Computed values

When the reaction P-O + H2 → P-H + H-O of one molecule with one P-O bond in phosphosilicate glass with one P to eight Si (modelled as Si32P4O74) (at one 1.58 Å bond picked for a low product, with the attacked P bonded to 4 O, and the leaving O to 1 P and 1 Si at an angle of 147° to the bond, in the product) is calculated with r2SCAN+rVV10 (remark: the glass is a bond-switching model), the Bader charge of the attacked P is 3.49 e, the Bader charge of the leaving O is -1.46 e, the Bader charge of the molecule's attacking H is -0.49 e and the Bader charge of the transferred H is 0.66 e. When the reaction P=O + NH3 → P(NH2)-OH of one molecule with one P=O bond in B/P co-doped amorphous silica (3 B and 2 P per 14 Si, Si28B6P4O75 supercell) (at one 1.45 Å bond picked as typical, with the attacked P bonded to O at 1.45, O at 1.57, O at 1.57 and O at 1.60 Å, and the double bond's O to 1 P, with the molecule beside it, before it reacts) is calculated with r2SCAN+rVV10 (remark: the glass is a bond-switching model; other bonds change too), the Bader charge of the attacked P is 3.74 e, the Bader charge of the double bond's O is -1.46 e, the Bader charge of the molecule's N is -1.31 e and the Bader charge of the transferred H is 0.46 e.